DFT results

* scandium trialuminide (Al$_{3}$Sc) [#221], L12 structure, under a constant hydrostatic tension of 2 GPa, in shear on (111) along [11-2], other stresses relaxed, stress and strain counted from the hydrostatic state: DFT (PBEsol) (remark: not checked against measurements) ideal shear strength (first maximum of the true stress) 6.20 GPa, engineering shear strain γ at the ideal shear strength 21 %
* ruthenium metal (Ru) [#225], in shear on (111) along [11-2], other stresses relaxed: DFT (PBEsol) (remark: the same calculation in r2SCAN missed its lab check; in r2SCAN an instability sets in before the peak) ideal shear strength (first maximum of the true stress) 24.6 GPa
* germanium (Ge) [#227], ordered Se-for-Ge substitution (1 per 16 Ge sites), neutral Ge15Se cell of symmetry F-43m, in shear on (111) along [11-2], other stresses relaxed: r2SCAN meta-GGA (remark: not checked against measurements; earlier instabilities weren't tested; the crystal gives way abruptly) ideal shear strength (first maximum of the true stress) 4.69 GPa, engineering shear strain γ at the ideal shear strength 35.9 %
* antimony tritelluride (Sb$_{2}$Te$_{3}$) [#166], tetradymite structure, in shear on (0001) along [1-100], other stresses relaxed: rev-vdW-DF2 (remark: the same calculation in r2SCAN+rVV10 missed its lab check) ideal shear strength (first maximum of the true stress) 0.62 GPa